Computed values

- amorphous InGaZnO4 of low density (5.24 g/cm³), O atom (bonded to 1 In, 1 Ga and 1 Zn; to 2 In, 1 Ga and 1 Zn without the defect; 2.63 Å from the defect) at an O vacancy holding two H (charge +2; as one H on metal and a hydroxyl; the missing O was bonded to 2 In and 2 Zn; nearest metals Zn at 1.9 Å, Zn at 2.0 Å, In at 2.3 Å, In at 2.7 Å and Ga at 3.5 Å): r2SCAN meta-GGA (remark: not checked against measurements; a learned potential made the glass; without the cell's charged background, about 0.2 eV higher per unit of positive charge; with the core hole its sign may differ) initial-state chemical shift of the O 1s binding energy from its mean in the defect-free film -0.01 eV, O 1s binding energy shift without final-state effects, relative to the same atom in the absence of the defect -0.51 eV
- organosilicate glass (SiCOH) with two methyl groups to three Si (modelled as Si27C18O45H54), one NH3 molecule, at one cell's lowest site, centred 2.44 Å from the nearest atom of the undisturbed glass, closest contact H to H 2.39 Å: PBE0-D3(BJ) on r²SCAN+rVV10 geometries (remark: not checked against measurements; the glass is a bond-switching model) solution energy (relative to the free gas, negative if bound) -0.35 eV
- the gas-phase dissociation C6H5F → C6H4F (SMILES Fc1[c]cccc1) + H, parent molecule: fluorobenzene: PBE0-D3(BJ)//ωB97X-D3(BJ) (remark: not checked against measurements) BDE at 0 K 4.77 eV
- third transition state for HF-assisted hydrolysis of the Si–N bond in the silicon nitride cluster model Si(NH2)3-NH2 in aqueous solution, 3 further explicit waters, etchant at 1 mol/L, associative path; at this point: 2 H transfers: B3LYP-D4/C-PCM Si–N_LG distance (LG: leaving group) 1.805 Å, magnitude of the imaginary vibrational frequency 546 cm⁻¹
- amorphous indium gallium zinc oxide with an atomic ratio of In:Ga:Zn = 1:3:2, O atom (bonded to 1 In, 1 Ga and 1 Zn; 3.39 Å from the defect) at interstitial H (charge +1; as a hydroxyl; nearest metals Ga at 2.4 Å, Zn at 2.6 Å, In at 2.6 Å, Ga at 2.7 Å and Zn at 2.9 Å): LAK on r²SCAN geometries (remark: such values missed their lab check; a learned potential made the glass) electric quadrupole coupling constant C_Q of the O-17 nucleus 5.86 MHz
- isolated neutral H–Se diatomic system, CM-frame energies, classical scattering off the repulsive wall of the lowest electronic state found: scalar-relativistic r²SCAN (remark: not checked against measurements) σm at 100 eV 0.907 Å², σm at 300 eV 0.393 Å², σm at 1000 eV 0.138 Å², σm at 3000 eV 0.0438 Å²
- a 6-atom Co cluster on bare β-Si3N4(0001), lowest form found, unreacted with the surface: GGA-PBEsol (remark: the same calculation in r2SCAN+rVV10 missed its lab check; an atom lies within the surface; the surface is metastable, as it has a lower form) energy to remove one atom from the cluster as an isolated adatom 0.15 eV
- Si(111) surface with each topmost Si atom bonded to one H atom, etch step (*Si)SiI3 + H2O(g) → *SiH + SiI3(OH)(g) (H2O breaking the last Si-Si back bond), 1.15 nm² slab model: transition-state theory on HSE06-D3(BJ)//r²SCAN+rVV10 with a ωB97M-V cluster correction (remark: r2SCAN+rVV10 missed its lab check on barriers; a lower path may exist) log₁₀ of the barrier-crossing rate (s⁻¹ per free site) from the gas phase at 25 °C and 1 Torr -28.6, log₁₀ of the barrier-crossing rate (s⁻¹ per free site) from the gas phase at 250 °C and 1 Torr -15.4, log₁₀ of the barrier-crossing rate (s⁻¹ per free site) from the gas phase at 600 °C and 1 Torr -8.2, log10 of the rate constant in s⁻¹ for passage from the adsorbed state through the TS at 25 °C -22.8, log10 of the rate constant in s⁻¹ for passage from the adsorbed state through the TS at 250 °C -8.7
- surface monovacancy on fcc Ir(311), bulk-truncated surface: r2SCAN meta-GGA (remark: not checked against measurements) Vineyard pre-exponential factor of the jump rate across [0-11] 69 THz, magnitude of the imaginary frequency at the saddle point, across [0-11] 1.3 THz
- reaction NH3* → NH2* + H* on Ru(0001) precovered with 2.0 tmm per nm², 1.02 nm² cell, tmm: trimethylenemethane: optB88-vdW//rev-vdW-DF2 (remark: not checked against measurements) ΔrE for separately adsorbed species -0.32 eV
- Si(OH)2F–OSiH3 + H3O⁺(aq) (Si–O acid hydrolysis, SiO2 cluster model), 4 extra explicit H2O, [etchant] = 1 M, associative alternative to the lowest pathway found: ωB97M-V/C-PCM//B3LYP-D4 (remark: this method missed its lab check; probably too high, as the hydronium must stay beside the bond) ΔG‡ at 25 °C (maximum rise in G from the reactants or any prior minimum) 80.7 kJ/mol
- cubic Y2O3 (Ia-3), N on O's site next to a vacancy of O, in its lowest form at each charge: DD-r²SCAN (remark: not checked against measurements) relaxation volume ΔV_rel of the -1 charge state, Fermi energy at the valence band edge 5.3 Å³, relaxation volume in charge state -1 with the Fermi level at the conduction band minimum 0.7 Å³, (dE_f/dε_∥)_min over orientations, (001) biaxial strain, tension positive, q = -1, EF = E_VBM -67 meV/%, maximum dE_f/dε over defect orientations for biaxial tensile strain in the (001) plane, q = -1, EF at the VBM -42 meV/%, strain sensitivity of the defect formation energy under [110] uniaxial tensile stress, signed minimum over orientations (q = -1, Fermi level at VBM) -37 meV/%, max ∂E_form/∂ε for [110] uniaxial stress, tension positive, maximum taken over orientations, charge state q = -1, εF = VBM -3 meV/%